Simulation summary

- amorphous Al2O3 with 7.2×10¹⁴ OH/cm², WF6 adsorbed on a full inhibitor layer of bis(dimethylamino)dimethylsilane (bound by SiMe2(NMe2)2 + H* → SiC4H12N* + C2H7N; 1.8 per nm²), less one molecule per cell,, 1.11 nm² periodic slab, gas held at 10 Pa: transition-state theory on HSE06-D3(BJ)//r2SCAN+rVV10 (remark: not checked against measurements; one patch of a glass that a learned potential made; the slab has a lower form; with estimated vibrations) log10 of the equilibrium fractional coverage by the intact molecule, ignoring reactions (400 °C) -6.2
- amorphous SiO2 with 4.1×10¹⁴ OH/cm², RuO4 adsorbed on a full inhibitor layer of acetic acid (bound by AcOH + OH* → C2H3O2* + H2O; 3.4 per nm²), 1.45 nm² periodic slab, gas held at 10 Pa: transition-state theory on rev-vdW-DF2//r2SCAN+rVV10 (remark: not checked against measurements; one patch of a glass that a learned potential made; the slab has a lower form; with estimated vibrations) log10 of the equilibrium fractional coverage by the intact molecule, ignoring reactions (250 °C) -8.0
- bare W(110), bis(cyclopentadienyl)dihydridomolybdenum adsorbed on a full inhibitor layer of butanethiol (bound by BuSH → C4H9* + S* + ½ H2; 2.7 per nm²), less one molecule per cell,, 1.48 nm² cell, gas at 10 Pa: transition-state theory on rev-vdW-DF2//r2SCAN+rVV10 (remark: not checked against measurements; with estimated vibrations) log10 of the equilibrium fractional coverage by the intact molecule, ignoring reactions (250 °C) 0.0
- bare Ru(0001) slab, tricarbonyl(trimethylenemethane)ruthenium adsorbed on a full inhibitor layer of CF3COOH (bound by CF3COOH → C2O2F3* + ½ H2; 6.3 per nm²), 1.57 nm² periodic slab, gas held at 10 Pa: transition-state theory on rev-vdW-DF2//r2SCAN+rVV10 (remark: not checked against measurements; with estimated vibrations) log10 of the equilibrium fractional coverage by the intact molecule, ignoring reactions (250 °C) -11.9
- clean TiN(100) surface, methoxo(methyl)bis(methylcyclopentadienyl)hafnium adsorbed, 1.16 nm² periodic slab, gas held at 10 Pa: transition-state theory on optB88-vdW//r2SCAN+rVV10 (remark: not checked against measurements) log10 of the equilibrium fractional coverage by the intact molecule, ignoring reactions (250 °C) -4.3
- a-Si3N4 with an areal density of 4.3 per nm² for NH2 and 4.3 per nm² for NH, (tert-butylimido)tris(dimethylamido)tantalum adsorbed, 1.16 nm² periodic slab, gas held at 10 Pa: transition-state theory on optB88-vdW//r2SCAN+rVV10 (remark: not checked against measurements; crowded by its periodic images; one patch of a glass that a learned potential made; the slab has a lower form) log10 of the equilibrium fractional coverage by the intact molecule, ignoring reactions (250 °C) -3.2
- bare Cu(111), bis(cyclopentadienyl)ruthenium adsorbed on a full inhibitor layer of acetic acid (bound by AcOH → C2H3O2* + ½ H2; 6.7 per nm²), 1.48 nm² cell, gas at 10 Pa: transition-state theory on optB88-vdW//r2SCAN+rVV10 (remark: not checked against measurements; with estimated vibrations) log10 of the equilibrium fractional coverage by the intact molecule, ignoring reactions (250 °C) -7.9
- amorphous HfO2 with 6.7 OH per nm², HfCl4 adsorbed on a full inhibitor layer of bis(dimethylamino)dimethylsilane (bound by SiMe2(NMe2)2 + H* → SiC4H12N* + C2H7N; 1.7 per nm²), less one molecule per cell,, 1.19 nm² cell, gas at 10 Pa: transition-state theory on ωB97M-V//r2SCAN+rVV10 (remark: not checked against measurements; one patch of a glass that a learned potential made; with estimated vibrations) log10 of the equilibrium fractional coverage by the intact molecule, ignoring reactions (250 °C) 0.0